hybrid DFT (HSE06) run on GaAl7N8 [Cm], Mo on Al's site, an ordered alloy, on the 4b site with 4 N neighbours at a mean 1.89 Å finished: closest molybdenum–nitrogen distance, charge state 0 = 2.04 Å, off-centre displacement of the Mo atom at charge 0 = 0.11 Å, closest molybdenum–nitrogen distance, charge state -1 = 2.09 Å, off-centre displacement of the Mo atom at charge -1 = 0.13 Å, closest molybdenum–nitrogen distance, charge state -2 = 2.16 Å, off-centre displacement of the Mo atom at charge -2 = 0.20 Å
DFT (r2SCAN) run on YAl3N4 [Cm, #8], Mo_Al, alloy with ordered site occupancy, 2a crystallographic site with 4 adjacent nitrogen atoms, 1.95 Å away on average (remark: this charge state isn't settled) finished: closest molybdenum–nitrogen distance, charge state 0 = 1.95 Å, off-centre displacement of the Mo atom at charge 0 = 0.19 Å, closest molybdenum–nitrogen distance, charge state -1 = 2.01 Å, off-centre displacement of the Mo atom at charge -1 = 0.22 Å
hybrid DFT (HSE06) run on Si2ON2 [Cmc21], interstitial Mo finished: closest molybdenum–nitrogen distance, charge state -4 = 2.32 Å
hybrid DFT (HSE06) run on ordered Sc0.125Al0.875N [Cm, #8], Mo_i, ordered phase of the alloy finished: closest molybdenum–nitrogen distance, charge state +5 = 1.80 Å, closest molybdenum–nitrogen distance, charge state +4 = 1.79 Å, closest molybdenum–nitrogen distance, charge state +3 = 2.11 Å, closest molybdenum–nitrogen distance, charge state +2 = 2.14 Å, closest molybdenum–nitrogen distance, charge state +1 = 2.26 Å, closest molybdenum–nitrogen distance, charge state 0 = 2.20 Å
hybrid DFT (HSE06) run on ordered In0.125Al0.875N [Cm, #8], Mo_Al, ordered compound, not a random alloy, Wyckoff site 4b, 4 × N at d_avg = 1.90 Å finished: closest molybdenum–nitrogen distance, charge state +3 = 1.84 Å, off-centre displacement of the Mo atom at charge +3 = 0.04 Å, closest molybdenum–nitrogen distance, charge state +2 = 1.89 Å, off-centre displacement of the Mo atom at charge +2 = 0.08 Å, closest molybdenum–nitrogen distance, charge state +1 = 1.98 Å, off-centre displacement of the Mo atom at charge +1 = 0.15 Å
DFT (r2SCAN) run on orthorhombic Ta3N5, Mo_Ta, Wyckoff position 8f, coordinated by 6 N at 2.09 Å on average finished: closest molybdenum–nitrogen distance, charge state 0 = 1.81 Å, off-centre displacement of the Mo atom at charge 0 = 0.10 Å, closest molybdenum–nitrogen distance, charge state -1 = 1.98 Å, off-centre displacement of the Mo atom at charge -1 = 0.09 Å
hybrid DFT (HSE06) run on Al7BN8 [Cm, #8], Mo_B, ordered phase of the alloy finished: closest molybdenum–nitrogen distance, charge state 0 = 2.08 Å, off-centre displacement of the Mo atom at charge 0 = 0.28 Å, closest molybdenum–nitrogen distance, charge state -1 = 2.15 Å, off-centre displacement of the Mo atom at charge -1 = 0.27 Å, closest molybdenum–nitrogen distance, charge state -3 = 2.14 Å, off-centre displacement of the Mo atom at charge -3 = 0.25 Å
DD-RSH-CAM run on wurtzite AlN [P63mc, #186], Mo_i finished: closest molybdenum–nitrogen distance, charge state +3 = 2.04 Å, closest molybdenum–nitrogen distance, charge state +2 = 2.06 Å, closest molybdenum–nitrogen distance, charge state +1 = 2.17 Å, closest molybdenum–nitrogen distance, charge state 0 = 2.20 Å